Formula & Space group & System & Theory & Result \\
\hline
TeO$_{2}$ & #15 & shear strain of +4.5% between the [100] and [010] directions & rev-vdW-DF2 & mean electron effective mass 0.44 electron masses \\
TiW2Al6 & C222 & at 3 GPa & PET-OMAD-S (machine-learned potential) & volume 15.1 Å³ per atom \\